Calculated properties

r2SCAN meta-GGA run on Ti5Mn4In in P4/mmm finished: density = 6.48 g/cm³
r2SCAN meta-GGA run on Ba3MgZn8 in P3m1 (remark: elastically unstable) finished: density = 5.64 g/cm³